Simulation summary

Crystal & Symmetry & System & Method & Remark & Result \\
\hline
AsNb2P & Imm2 & +1.6% biaxial strain in the (001) plane & vdW-DF-C09 & - & energy relative to the unstrained cell 8.880 meV/atom; mean in-plane stress, positive in tension 5.275 GPa \\
O2PdZn & Pmna & +2% biaxial strain in the (010) plane & MACE-MPA-0 (machine-learned potential) & - & energy relative to the unstrained cell 4.666 meV/atom; mean in-plane stress, positive in tension 2.982 GPa \\
vacancy-ordered double perovskite potassium hexabromoplatinate(IV) & - & +3% biaxial strain in the (001) plane & DFT-LDA & - & energy relative to the unstrained cell 3.061 meV/atom; mean in-plane stress, positive in tension 0.519 GPa \\
CdZn4SSe4 & Imm2 & +3.6% shear strain between [001] and [100] & SevenNet-l3i5+D3(BJ) (machine-learned potential) & - & energy relative to the unstrained cell 2.501 meV/atom; shear stress 0.974 GPa \\
Cl6Mg2Zn & C2/m & -2% biaxial strain in the (001) plane & PBE+D3(BJ) & - & energy relative to the unstrained cell 5.567 meV/atom; mean in-plane stress, positive in tension -1.960 GPa \\
Mo6Ti & Fmmm & -2.4% biaxial strain in the (010) plane & GGA-PBEsol & doubtful & energy relative to the unstrained cell 24.44 meV/atom \\
O4SiSn & Pmn21 & +0.75% biaxial strain in the (100) plane & rigid-ion Morse (force field) & - & energy relative to the unstrained cell 1.625 meV/atom; mean in-plane stress, positive in tension 3.404 GPa \\
BrClCs2 & C2/m & -0.8% biaxial strain in the (001) plane & GGA-PBE & - & energy relative to the unstrained cell 0.468 meV/atom; mean in-plane stress, positive in tension -0.164 GPa \\